ordered Mg0.25Cd0.75S0.75Se0.25 (Pmmm), +1.5% equibiaxial strain in (100)
functional: PET-MAD-S 1.6 (machine-learned potential)
volume per atom: 20.7 Å³ per atom

InCoSb (F-43m)
functional: DFT-r2SCAN
volume per atom: 19.4 Å³ per atom

TiV3Mo8 (P-4m2)
functional: DFT-r2SCAN
volume per atom: 16.4 Å³ per atom

MgTiN2 (R-3m)
functional: DFT-PBEsol
volume per atom: 9.7 Å³ per atom